monoclinic GeSi2N4 in P2_1/m, No. 11, +1.6% biaxial strain in the (001) plane, other dimensions held by GFN1-xTB (tight binding) => effective mass of electrons 1.00 m_0
hexagonal SnO2 in P6_222, No. 180 by rev-vdW-DF2 => effective mass of electrons 0.35 m_0 [expt.: SnO2 (P42/mnm): electron mass = 0.3 m_e (density-of-states)]
Mg3HgF8 in Pmmm by DFT (LDA) => effective mass of electrons 0.64 m_0
Sn9Pb3O16 in C222 by DFT-PBEsol (remark: doubtful: the gap is so narrow that the bands may be inverted) => effective mass of electrons 0.25 m_0
tetragonal PbZrO2Se in P4/mmm, No. 123, at 5 GPa by DFT-PBEsol => effective mass of electrons 0.13 m_0
monoclinic ordered GeS0.5Se0.5 in P2_1/m, No. 11, +4.5% shear strain between [100] and [010] by rev-vdW-DF2 => effective mass of electrons 0.24 m_0
Mg4Al6O12S in I-43m by DFT-r2SCAN => effective mass of electrons 0.40 m_0
8H-SiC in P63mc, +1.6% uniaxial strain along [1-100], other dimensions held by DFT-PBE => effective mass of electrons 0.39 m_0 [expt.: unstrained SiC (phase not stated): electron mass = 0.6 m_e (mean value)]
orthorhombic BaCa2Ti3O9 in Cmmm, No. 65, on the lattice of BaSr2Ti3O9 by DFT-r2SCAN => effective mass of electrons 0.63 m_0
orthorhombic ordered Ba0.5Sr0.5TiO3 in Amm2, No. 38 by TPSS => effective mass of electrons 0.61 m_0
PbO, nanosheet, +0.5% biaxial strain in its plane by DFT-PBEsol => effective mass of electrons 0.38 m_0
tetragonal Ba3ZrTi2O9 in P4/mmm, No. 123, +3% shear strain between [100] and [001] by DFT-r2SCAN => effective mass of electrons 0.71 m_0